## cubic diamond (C), substitutional Ni atom (Ni<sub>C</sub>), charge -2, spin 1, about C3v symmetry, nucleus: C with 4 C at 1.52 to 1.55 Å, 3.97 Å from the atom with the most spin, mean of 3 alike
HSE06 results
carbon-13 contact hyperfine coupling: 5.27 MHz
¹³C anisotropic hyperfine parameter b (A∥ = a + 2b): 0.65 MHz
spin density integrated over the atom's Voronoi cell: 0.009 electrons
s-orbital spin population in the atom's PAW sphere: 0.002 electrons
net p-electron spin within the atom's projector augmented-wave sphere: 0.005 electrons

## 4H-SiC, In-for-Si substitution (In<sub>Si</sub>), 4H polytype, charge 0, spin 1/2, on the hexagonal site of Si, about C1 symmetry, nucleus: C with 4 Si at 1.88 to 1.89 Å, 6.39 Å from the atom with the most spin
HSE06 results
carbon-13 contact hyperfine coupling: 7.97 MHz
¹³C anisotropic hyperfine parameter b (A∥ = a + 2b): 8.99 MHz
spin density integrated over the atom's Voronoi cell: 0.078 electrons
s-orbital spin population in the atom's PAW sphere: 0.003 electrons
net p-electron spin within the atom's projector augmented-wave sphere: 0.049 electrons